r²SCAN run on NbRu6Al5 (Immm) finished: density = 8.43 g/cm³, energy above competing phases = -9 meV/atom, cohesive energy = 5.91 eV/atom, states at Fermi level = 0.65 per eV per atom
r²SCAN run on IrZnIn (Pnma) finished: density = 12.40 g/cm³, energy above competing phases = 73 meV/atom, cohesive energy = 3.88 eV/atom, states at Fermi level = 0.37 per eV per atom
r2SCAN+U run on Na4Mn2Si3O10 (C2/c) finished: density = 3.08 g/cm³, energy above competing phases = -1 meV/atom
r2SCAN+rVV10 run on HgSnAs2 (P-4m2) finished: density = 6.94 g/cm³, energy above competing phases = 40 meV/atom, cohesive energy = 2.60 eV/atom, states at Fermi level = 0.05 per eV per atom
r²SCAN run on Cu2CdSiTe2Se2 (C2) finished: density = 5.63 g/cm³, cohesive energy = 3.23 eV/atom
r2SCAN+rVV10 run on CaCu2Zn3 (P6/mmm) finished: density = 6.35 g/cm³, energy above competing phases = -11 meV/atom, cohesive energy = 2.82 eV/atom, states at Fermi level = 0.39 per eV per atom
r2SCANh run on Zn8CrTi7N16 (P1) finished: density = 4.97 g/cm³, energy above competing phases = 21 meV/atom
r²SCAN run on Ca2AuGa7 (P4mm) finished: density = 6.44 g/cm³, energy above competing phases = -8 meV/atom, cohesive energy = 3.24 eV/atom, states at Fermi level = 0.21 per eV per atom
r²SCAN run on BaRu4Sn6 (I-42m) finished: density = 8.61 g/cm³, energy above competing phases = 38 meV/atom, cohesive energy = 4.50 eV/atom, states at Fermi level = 0.53 per eV per atom
r²SCAN run on Hf3Pd2PtGa3 (P-6) finished: density = 12.44 g/cm³, energy above competing phases = -10 meV/atom, cohesive energy = 5.47 eV/atom, states at Fermi level = 0.36 per eV per atom
r²SCAN run on Hf2CAs (P63/mmc) finished: density = 11.64 g/cm³, energy above competing phases = 20 meV/atom, cohesive energy = 6.90 eV/atom, states at Fermi level = 0.46 per eV per atom
r²SCAN run on La5Sn2O12 (C2/m) finished: density = 6.19 g/cm³, energy above competing phases = 64 meV/atom, cohesive energy = 6.20 eV/atom, states at Fermi level = 0.52 per eV per atom
r²SCAN run on Ti3GeO8 (P2/m) finished: density = 4.70 g/cm³, energy above competing phases = 15 meV/atom, cohesive energy = 6.32 eV/atom
r2SCANh run on Be8Sn7GeAs16 (I-4) finished: density = 5.18 g/cm³, energy above competing phases = 5 meV/atom
r2SCAN+rVV10 run on rock-salt YS (Fm-3m) finished: density = 4.81 g/cm³, energy above competing phases = -35 meV/atom, cohesive energy = 6.02 eV/atom, states at Fermi level = 0.44 per eV per atom; vs measured: density = 4.95 g/cm³
r²SCAN run on Ba3InN (C2/m) finished: density = 4.95 g/cm³, energy above competing phases = -10 meV/atom, cohesive energy = 3.26 eV/atom, states at Fermi level = 0.43 per eV per atom
r²SCAN run on HoFe6Ge6 (Cmcm) finished: density = 8.42 g/cm³, energy above competing phases = -5 meV/atom, states at Fermi level = 0.35 per eV per atom
r²SCAN run on perovskite strontium stannate (Pnma) finished: density = 6.37 g/cm³, energy above competing phases = -39 meV/atom, cohesive energy = 5.20 eV/atom; vs measured: density = 6.434 g/cm³ (perovskite, from unit-cell volume)
r2SCAN+rVV10 run on Hf4ON (P2/m) finished: density = 13.60 g/cm³, energy above competing phases = 22 meV/atom, cohesive energy = 7.41 eV/atom, states at Fermi level = 0.39 per eV per atom
r²SCAN run on La2ZnIrO6 (P21/c) finished: density = 8.32 g/cm³, energy above competing phases = 12 meV/atom, cohesive energy = 5.81 eV/atom
r²SCAN run on Th3InC2 (P63/mmc) finished: density = 9.80 g/cm³, energy above competing phases = 2 meV/atom, cohesive energy = 6.34 eV/atom, states at Fermi level = 0.73 per eV per atom
r2SCAN+rVV10 run on Ac4Pt3Te (P63/mmc) finished: density = 10.57 g/cm³, energy above competing phases = -2 meV/atom, cohesive energy = 5.87 eV/atom, states at Fermi level = 0.19 per eV per atom
r²SCAN run on Ba24CrZr5O36 (P-1) finished: density = 6.06 g/cm³, energy above competing phases = 61 meV/atom, cohesive energy = 5.81 eV/atom
r²SCAN run on MnBe2 (P63/mmc) finished: density = 4.32 g/cm³, energy above competing phases = -116 meV/atom, cohesive energy = 3.85 eV/atom, states at Fermi level = 0.19 per eV per atom; vs measured: density = 4.494 g/cm³ (X-ray density)